DFT results

Crystal	Symmetry	Case	Method	Result
VSn2	I4/mcm	-	r2SCAN	ΔHf 0.0 eV per atom
Pb2CoTeO6	C2/m	neutral Pb vacancy, 30-atom cell	HSE06	calculated widest gap in the density of states around EF 0.855 eV; calculated highest occupied to lowest unoccupied eigenvalue gap 0.572 eV; M_tot per cell 11 μB; largest local magnetic moment (spin contribution) 3.021 μB
Sr3CaAg8Al8	I4mm	-	PBEsol	calculated bandgap energy 0.0 eV
La2Pt5Zn5	Pmmm	neutral Zn vacancy (VZn) (next to 4 Pt and 4 Zn), cell size N_atoms = 24	r2SCAN	density of electronic states g(E) within roughly 0.4 eV on either side of the Fermi level 0.428 states/eV per atom